Simulation summary

1. amorphous InGaZnO4 (cooled at 3 K/ps), O atom (neighbours Ga at 1.93 Å (which has 4 O), Ga at 1.98 Å (5 O), Zn at 2.06 Å (4 O), In at 2.33 Å (6 O); 2.44 Å from the defect) at an O vacancy (charge 0; the missing O was bonded to 1 In, 1 Ga and 2 Zn; nearest metals Zn at 1.4 Å, Zn at 1.7 Å, In at 2.3 Å, Ga at 2.7 Å and Ga at 3.1 Å): r²SCAN (remark: such values missed their lab check; a learned potential made the glass; includes a lasting rearrangement of the glass) ¹⁷O NMR quadrupolar coupling parameter C_Q -3.39 MHz, quadrupole asymmetry parameter η 0.60